Computed values

Task: estimate the HSE06 result for In on Si's site next to Te on Si's site in diamond cubic Si (Fd-3m) (charge 0, spin 1/2, about C3v symmetry, nucleus: Te with 3 Si at 2.60 to 2.61 Å and 1 In at 2.85 Å, part of the defect, 2.6 Å from the atom with the most spin) (remark: the cell is far too small for this state; the isotropic part lacks core polarization; in a test radical the isotropic part was over 25% off the all-electron value).
Answer: ¹²⁵Te principal hyperfine coupling of smallest magnitude -2311 MHz, ¹²⁵Te hyperfine tensor eigenvalue middle in magnitude -2311 MHz and largest-magnitude principal value of the ¹²⁵Te hyperfine tensor -2405 MHz

Task: estimate the PBEsol result for the band of the C-C stretch of CH3 bonded to C (mixed with the N-C stretch of CH2 bonded to C and N; the lower in wavenumber of 2 such; one mode per cell) at the reacting site before the step O-H* + (O)2Hf(NEtMe)2* → (O)3Hf(NEtMe)* + HNEtMe (earlier: Hf(NEtMe)4 binds at O-H and loses NEtMe as HNEtMe, then the grafted group loses NEtMe as HNEtMe to another O-H) on amorphous SiO2 with 4.1 OH per nm² (1.5 nm² cell) (remark: such values missed their lab check in r2SCAN+rVV10; one small patch, and a learned potential made the glass).
Answer: band position (harmonic approximation) 884 cm⁻¹

Task: estimate the r²SCAN result for an interstitial Li atom (Li_i) in rhombohedral perovskite lanthanum aluminium oxide.
Answer: nearest-neighbour Li–O distance, charge state +1 1.85 Å

Q: What does ωB97X-D3(BJ) give for the product complex of the gas-phase protolysis RhCp(CO)2 + HBr → RhBr(CO)2 + CpH (singlet)?
A: The entropy difference ΔS vs. free reactants (298 K, 1 bar) is -139.9 J/(mol K) and the net Hirshfeld charge on the first reactant moiety is 0.27 e.

Q: What does LC-ωPBE-D3(BJ)/SMD//B3LYP-D4 give for the aqueous cleavage of the Si-H bond of Si(SiH3)3-H (a cluster model of silicon) by water (1 further explicit water, in pure water, direct path with no adduct) (remark: this method missed its lab check)?
A: The Gibbs free energy of the reactant complex relative to the separated reactants at 25 °C is 19.6 kJ/mol, the Gibbs energy of activation Δ‡G from separated reactants (silicon–oxygen bond formation, silicon–hydrogen bond cleavage and 2 hydrogen transfers, T = 25 °C) is 181.2 kJ/mol and the Gibbs free energy of the product complex relative to the separated reactants at 25 °C is -15.3 kJ/mol.

Task: estimate the HSE06 result for a B-for-Ga substitution adjacent to a Mn-for-Ga substitution (B_Ga–Mn_Ga) in gallium mononitride (GaN) (charge +1, spin 3/2, about C1 symmetry, nucleus: Ga with 4 N at 1.94 to 1.98 Å, 3.12 Å from the atom with the most spin).
Answer: ⁶⁹Ga quadrupole coupling constant 12.2 MHz, asymmetry parameter of the electric-field-gradient (EFG) tensor 0.37, N↑ − N↓ in the atom's Voronoi cell 0.011 electrons, net s-electron spin within the atom's projector augmented-wave sphere 0.004 electrons and integrated p spin density inside the atomic PAW sphere 0.007 electrons

Task: estimate the transition-state theory with Eckart tunneling on PW6B95-D3(BJ)//ωB97X-D3(BJ) result for the gas-phase protolysis Hf(N(CH3)2)4 + (CH3)2NNH2 → Hf(CH3N(CH3)NH)(N(CH3)2)3 + HN(CH3)2 (remark: the same calculation in ωB97M-V missed its lab check on rates; overstated, as the saddle lies below the reactants).
Answer: log10 k_HPL at 100 °C (k in cm³/molecule/s) -14.9, log10 k_HPL at 200 °C (k in cm³/molecule/s) -15.2, log10 k_HPL at 300 °C (k in cm³/molecule/s) -15.4 and log10 k_HPL at 400 °C (k in cm³/molecule/s) -15.4

Task: estimate the r²SCAN ΔSCF on r²SCAN+rVV10 geometries result for a surface O atom (bonded to 2 In, and to Si of the adsorbate; 0.2 Å above the adsorbate-free surface's top heavy atom) beside reacted SiHCl3 (split into Cl2HSi (on O) and Cl (on In)) on clean bixbyite In2O3(111) surface (coverage 0.56 per nm²) (remark: its lab check passed, but had no case like this; other products may be lower).
Answer: binding energy E_b of the oxygen 1s level with respect to the vacuum level of the surface without adsorbates (calibrated to one measured line) 536.78 eV, ΔBE(O 1s) vs. the substrate peak 1.85 eV, initial-state O 1s chemical shift referenced to the substrate signal 1.02 eV and final-state component of the O 1s CLS (referenced to the substrate line) 0.83 eV

Q: What does LC-ωPBE-D3(BJ)/SMD//B3LYP-D4 give for Zr-O cleavage by aqueous HO2⁻ (O-O bond preserved) in a Zr(OH)3-OZr(OH)3 cluster representing ZrO2 (3 further explicit waters, etchant at 1 mol/L, an alternative to the lowest path found, a path on which the metal first binds the new group) (remark: this method missed its lab check; the metal has fewer neighbors than in many solids, so may react far more easily than its film; the metal may hold too few waters; ωB97M-V's barriers on metals are below measured ones; forms with a further bridge, which can be much lower, were left out)?
A: The Gibbs free energy barrier at 25 °C (largest rise from the reactants or any preceding minimum) is 40.7 kJ/mol.

Task: estimate the HISS result for O_i near the a-Al2O3/a-InGaZn4O7 interface (6.4 Å into the amorphous InGaZn4O7 from interface 2, bonded to 3 In at charge 0, bonded to 3 In at charge -2) (remark: one site in one model; shallow levels aren't counted; includes a wider rearrangement of the stack; the defect moves or rebonds away from this site; its depth differs with its charge).
Answer: stable charge state q at E_F = E_V (amorphous InGaZn4O7) 0.00 e and thermodynamically stable charge state for E_F at the a-InGaZn4O7 CBM -2 e

Task: estimate the HSE06 result for a B-for-Mg substitution adjacent to a B-for-Mg substitution (B_Mg–B_Mg) in magnesium monoxide (MgO) (charge -1, spin 1/2, about C2v symmetry).
Answer: total spin-up minus spin-down population of the B atoms 0.64 electrons, total spin-up minus spin-down population of the Mg atoms 0.04 electrons and total spin-up minus spin-down population of the O atoms 0.32 electrons

Task: estimate the ωB97M-V//ωB97X-D3(BJ) result for the gas-phase reaction Ru(cyclo[CHCHCHCHN])(EtCp) + SiH(OSiH3)3 → RuH(cyclo[CHCHCHCHN]) + Si(OSiH3)3(cyclo[C(CH2CH3)CHCHCHCH]) (second reactant: a molecular model of a hydride; surface modeled: silica) (remark: not checked against measurements).
Answer: TS enthalpy at 298 K relative to separated reactants (singlet pathway, step 2 of 2) 212.5 kJ/mol

Task: estimate the r²SCAN result for an O atom (bonded to 2 In and 2 Zn; 2.74 Å from the defect) at an O vacancy holding one H (charge -1; as H on metal; the missing O was bonded to 3 In and 1 Zn; nearest metals Zn at 2.1 Å, In at 2.3 Å, In at 2.5 Å, In at 2.5 Å and In at 2.8 Å) in low-density amorphous InGaZnO4 (5.53 g/cm³) (remark: not checked against measurements; a learned potential made the glass; it may ionize in a larger cell; metals trap two of the electrons, and in HSE06 such forms are almost never as stable as charge +1; without the cell's charged background, about 0.2 eV higher per unit of positive charge; with the core hole its sign may differ).
Answer: initial-state chemical shift of the O 1s binding energy from its mean in the defect-free film 0.23 eV and defect-induced initial-state shift in the O 1s binding energy of the same atom -0.14 eV

Task: estimate the r²SCAN result for a Zn atom (bonded to 4 O; 3.80 Å from the defect) at an O vacancy (charge +2; the missing O was bonded to 3 Ga; nearest metals Ga at 1.8 Å, Ga at 1.8 Å, Ga at 2.3 Å, Zn at 3.3 Å and Zn at 3.4 Å) in amorphous gallium-zinc oxide (1:1 Ga:Zn) (remark: not checked against measurements; a learned potential made the glass; includes a lasting rearrangement of the glass; without the cell's charged background, about 0.2 eV higher per unit of positive charge; with the core hole its sign may differ).
Answer: initial-state chemical shift of the Zn 1s binding energy from its mean in the defect-free film -0.01 eV and defect-induced initial-state shift in the Zn 1s binding energy of the same atom -0.17 eV

Task: estimate the HSE06 on r²SCAN geometries result for a Ga atom (bonded to 4 O; 3.98 Å from the defect) at interstitial H (charge -1; as H on metal; nearest metals Ga at 1.6 Å, Zn at 1.8 Å, Ga at 2.9 Å, Ga at 3.2 Å and In at 3.4 Å) in amorphous oxide with a metal composition of In:Ga:Zn = 3:2:1 (remark: such values missed their lab check; a learned potential made the glass; usually not the lowest form at this charge).
Answer: ⁷¹Ga quadrupole coupling C_Q (eQV_zz/h) 6.6 MHz

Task: estimate the HSE06 on r²SCAN geometries result for an O atom (bonded to 2 In and 1 Zn at 1.91 to 2.09 Å) in amorphous oxide with a metal composition of In:Ga:Zn = 1:2:1 (defect-free, quenched sample 5) (remark: such values missed their lab check; a learned potential made the glass).
Answer: NQCC C_Q for ¹⁷O 4.89 MHz

Q: What does r²SCAN give for an Ni atom inserted into amorphous GeO2 (charge +1, mean over cells' lowest sites) (remark: this method missed its lab check; a learned potential made the glass)?
A: The shortest interatomic distance from Ni is 1.96 Å.

Q: What does r²SCAN + T-matrix and Boltzmann transport give for an Al-for-C substitution (Al_C) in 4H-carborundum (P63mc) (4H polytype, hexagonal (h) C site, charge +3, 2 unpaired electrons, Al relaxed off the site, like an interstitial beside a vacancy, no free-carrier scattering, 1e20 defects/cm³) (remark: this method missed its lab check on dopants that give free carriers; the defect's scattering is probably a little low; leaves out scattering by the defect's spin or reorientation)?
A: The average phonon-defect scattering rate at 2 THz is 1.2 ns⁻¹, the average phonon-defect scattering rate at 3 THz is 8.9 ns⁻¹, the average phonon-defect scattering rate at 4 THz is 60 ns⁻¹, the average phonon-defect scattering rate at 6 THz is 300 ns⁻¹, the average phonon-defect scattering rate at 8 THz is 210 ns⁻¹ and the average phonon-defect scattering rate at 12 THz is 190 ns⁻¹.

Q: What does RPBE//r²SCAN+rVV10 give for the reaction Hf* + 4 F* + 4 HCl(g) → Hf vacancy + HfCl4(g) + 4 HF(g) at a top Hf atom (originally bonded to 6 F; already out on the surface, 6.3 Å from its lattice site) on fluorinated (-111) surface of monoclinic HfO2 with 18.3 F atoms per nm² (in a rebuilt form of the surface, 1.31 nm² cell) (remark: r2SCAN+rVV10 missed its lab check on which materials etch; the surface has many rebuilt forms, and lower ones may exist; the surface is metastable, as it has a lower form)?
A: The overall energy of reaction per atom etched is 1.80 eV.

Task: estimate the r²SCAN ΔSCF result for a random atom in amorphous oxide with a metal composition of In:Ga:Zn = 2:1:1 (defect-free) (remark: not checked against measurements; a learned potential made the glass).
Answer: ΔE_B(In 3d) relative to the In average in the defect-free film (mean of 16 sites) -0.04 eV, In 3d core-level binding energy shift relative to the In average in the defect-free film (minimum over 16 sites) -0.61 eV, XPS binding-energy shift of In 3d from the indium average in the defect-free film (highest value among 16 sites) 0.73 eV, 1-standard-deviation spread of the In 3d XPS chemical shift over 16 sites 0.31 eV, In 3d core-level shift (CLS) averaged over the 7 sites with 5 O as bonded neighbours and referenced to the mean In binding energy in the defect-free film 0.08 eV and In 3d core-level shift (CLS) averaged over the 9 sites with 6 O as bonded neighbours and referenced to the mean In binding energy in the defect-free film -0.13 eV

Task: estimate the HSE06 on r²SCAN geometries result for an La atom inserted into amorphous HfO2 (charge +3, Fermi level at mid-gap, mean over cells' lowest sites) (remark: not checked against measurements; a learned potential made the glass).
Answer: solution energy relative to an isolated La atom -8.59 eV

Task: estimate the transition-state theory on r²SCAN+rVV10 result for the reaction As-As + H2 → As-H + H-As of one molecule with one As-As bond in As2Se3 (amorphous) (at one 2.54 Å bond picked for a low product, with the attacked As bonded to 2 Se and 1 As, and the leaving As to 2 Se and 1 As at angles of 84° and 114° to the bond) (remark: not checked against measurements; a learned potential made the glass; rough, as the saddle's unstable mode wasn't resolved; a higher saddle may lie on the way; no tunnelling or back reaction).
Answer: log10 of the frequency factor in s⁻¹ at 900 °C, zero-point term included 11.4

Task: estimate the ωB97M-V//r²SCAN+rVV10 result for the reaction Y* + 3 HCl(g) + en(g) → Y vacancy holding 3 H + YCl3(en)(g) (en = ethylenediamine) at a top Y atom (originally bonded to 5 O) on bare bixbyite Y2O3(111) (1.94 nm² cell) (remark: not checked against measurements).
Answer: overall energy of reaction per atom etched -2.53 eV

Task: estimate the rev-vdW-DF2 result for CH2 adsorbed on Si-terminated PtSi(011) (axes b < a < c) precovered with 3.8 CH3 per nm² (1.58 nm² cell).
Answer: sum of net atomic Bader charges over the adsorbate -0.82 e, ΔΦ_ads -0.07 eV and largest harmonic frequency of the adsorbed species 3111 cm⁻¹